Computed values

Within DFT-PBEsol, the band of the O-H stretch of hydrogen-bonded OH bonded to Ga and In (one mode per cell) at the reacting site after the step O-H* + O-SiH2(NEt2)* → (O)2SiH2* + HNEt2 (earlier: SiH2(NEt2)2 binds at O-H and loses NEt2 as HNEt2) on amorphous InGaZnO4 with 6.9 OH/nm² (1.2 nm² surface cell) (remark: not checked against measurements; one small patch, and a learned potential made the glass; the product may have lower forms) is found to have an absolute IR intensity A per cell (E-field perpendicular to the surface) of 12 km/mol. Within DFT-PBEsol, the band of the Si-O stretch of OH bonded to Si (mixed with the motion of the slab's own bonds; bend of OH bonded to Si; one mode per cell) at the reacting site before the step O-Hf(C5H5)(NMe2)(OH)* + H2O → O-Hf(C5H5)(OH)2* + HNMe2 (earlier: HfCp(NMe2)3 binds at O-H and loses NMe2 as HNMe2, then H2O replaces the grafted group's NMe2 with OH, releasing HNMe2) on hydroxylated (101) face of α-cristobalite SiO2 with 4.9 OH nm⁻² present as single silanols (1.6 nm² surface cell) (remark: not checked against measurements; rough, from few k-points) is found to have an in-plane IR intensity per cell (x + y) of 54 km/mol.